DFT results

We ran r2SCAN+SOC on Co₂Pd₂Cu (I4mm) and found that its density of electronic states g(E) within roughly 0.2 eV on either side of the Fermi level is 0.738 states/eV per atom, its highest spin moment of any atom is 1.995 μB and its magnitude of the largest atomic orbital magnetic moment is 0.093 μB.

When Ba₂PdTe (R3̄m) is calculated with PBEsol, the K0 is 31 GPa.

When IrRu₇ (Fm3̄m) is calculated with MS0, the cell volume per atom is 13.5 Å³/atom.

When CsMg₂Cd₂As₃ (Pmmm) is calculated with TASK, the calculated energy band gap is 1.73 eV.

When ZrPt4S4Se6 (P3m1) is calculated with r2SCAN+D3(BJ), the formation enthalpy is -0.71 eV/atom.

When NbMoRuCo₃ (R3m) is calculated with PBEsol, the calculated energy band gap is 0.00 eV.

We ran r2SCAN on AgBC₄N₄ (P4̄3m) and found that its cell volume per atom is 18.9 Å³/atom.

We ran PET-OMat-S (machine-learned potential) on GaAl₆BN₈ (P3m1) and found that its K0 is 196 GPa.